Computed values

compound & space group & experimental value & functional & remark & B/G ratio & speed of longitudinal sound waves [km/s] & transverse speed of sound [km/s] & average sound speed v$_{avg}$ [km/s] & Debye temperature (Θ$_{D}$) [K] & glass limit of κ$_{lat}$ [W/m·K] \\
\hline
Mg2CoRuSb2 & Ibam & - & DFT (r2SCAN) & metallic, and in good metals electrons carry most of the heat & 2.05 & 4.70 & 2.55 & 2.85 & 319 & 0.77 \\
orthorhombic Zr$_{2}$Ni$_{3}$Al$_{5}$ & Cmc2$_{1}$ & - & DFT (r2SCAN) & metallic, and in good metals electrons carry most of the heat & 1.87 & 6.57 & 3.67 & 4.08 & 492 & 1.3 \\
SrZnGe3 & I4mm & - & DFT (r2SCAN) & metallic, and in good metals electrons carry most of the heat & 2.70 & 3.99 & 1.99 & 2.23 & 239 & 0.57 \\
rhombohedral YBiFe$_{2}$O$_{6}$ & R3 & - & r2SCAN+U & - & 2.11 & 5.77 & 3.11 & 3.47 & 451 & 1.3 \\
Na2PbO2 & Pbcn & - & DFT (r2SCAN) & - & 2.14 & 3.15 & 1.69 & 1.89 & 217 & 0.54 \\
Li2ZnSnS4 & Pc & - & DFT (r2SCAN) & - & 2.09 & 4.66 & 2.52 & 2.81 & 301 & 0.70 \\
cubic MgRhPdSn & F$\bar{4}$3m & - & DFT (r2SCAN) & metallic, and in good metals electrons carry most of the heat & 4.88 & 4.51 & 1.81 & 2.05 & 241 & 0.71 \\
ordered Rb$_{0.5}$Li$_{3.5}$SiO$_{4}$ & C2/m & - & DFT (r2SCAN) & - & 1.66 & 6.73 & 3.89 & 4.32 & 585 & 1.7 \\
Y5TaRu6 & Immm & - & DFT (r2SCAN) & metallic, and in good metals electrons carry most of the heat & 2.24 & 4.88 & 2.58 & 2.88 & 323 & 0.79 \\
monoclinic Hf$_{2}$Pd$_{3}$Cu$_{2}$ & C2/m & - & DFT (r2SCAN) & metallic, and in good metals electrons carry most of the heat & 2.74 & 4.51 & 2.24 & 2.51 & 300 & 0.80 \\
triclinic C$_{14}$H$_{21}$NO$_{4}$ & P$\bar{1}$ & - & r2SCAN+rVV10 & - & 2.35 & 3.72 & 1.94 & 2.17 & 319 & 1.0 \\
tetragonal BaZn$_{2}$GaSi & I4mm & - & DFT (r2SCAN) & metallic, and in good metals electrons carry most of the heat & 1.43 & 4.50 & 2.71 & 2.99 & 323 & 0.72 \\
monoclinic ScHf$_{5}$P$_{6}$ & C2/m & - & DFT (r2SCAN) & metallic, and in good metals electrons carry most of the heat & 1.67 & 5.45 & 3.14 & 3.49 & 397 & 0.95 \\
tetragonal MoNi$_{12}$Zn$_{3}$ & P4/mmm & - & DFT (r2SCAN) & metallic, and in good metals electrons carry most of the heat & 2.26 & 5.95 & 3.14 & 3.51 & 468 & 1.4 \\
cubic SrB$_{6}$ (strontium hexaboride) & Pm$\bar{3}$m & Debye temperature = 889 K & DFT (r2SCAN) & - & 1.28 & 9.52 & 5.89 & 6.50 & 883 & 2.5 \\
orthorhombic Ba$_{2}$YMnS$_{5}$ & Cmc2$_{1}$ & - & r2SCAN+rVV10 & - & 2.00 & 4.27 & 2.34 & 2.61 & 263 & 0.57 \\
YNi3CuAl & P2/m & - & DFT (r2SCAN) & metallic, and in good metals electrons carry most of the heat & 2.07 & 5.77 & 3.13 & 3.49 & 430 & 1.1 \\
tetragonal MgTi$_{4}$Pt$_{5}$ & P4/mmm & - & DFT (r2SCAN) & metallic, and in good metals electrons carry most of the heat & 2.05 & 4.94 & 2.68 & 3.00 & 358 & 0.93 \\
tetragonal Mn$_{2}$Ni$_{9}$Pd & P4/mmm & - & DFT (r2SCAN) & metallic, and in good metals electrons carry most of the heat & 2.06 & 5.94 & 3.23 & 3.60 & 476 & 1.4 \\
tetragonal NbMn$_{2}$Pt$_{9}$ & P4/mmm & - & DFT (r2SCAN) & metallic, and in good metals electrons carry most of the heat & 2.47 & 4.55 & 2.33 & 2.61 & 314 & 0.83 \\
orthorhombic Ba$_{2}$YSb$_{2}$ & Ibam & - & r2SCAN+rVV10 & metallic, and in good metals electrons carry most of the heat & 2.96 & 3.13 & 1.51 & 1.70 & 147 & 0.29 \\
orthorhombic MgZr$_{3}$Al & Cmcm & - & DFT (r2SCAN) & metallic, and in good metals electrons carry most of the heat & 2.68 & 5.02 & 2.51 & 2.81 & 301 & 0.72 \\
rhombohedral Zr$_{4}$Ir$_{3}$ & R$\bar{3}$m & - & DFT (r2SCAN) & metallic, and in good metals electrons carry most of the heat & 3.25 & 4.60 & 2.15 & 2.42 & 267 & 0.68 \\
Co2Si & Pnma & - & DFT (r2SCAN) & metallic, and in good metals electrons carry most of the heat & 2.01 & 7.14 & 3.90 & 4.35 & 593 & 1.7 \\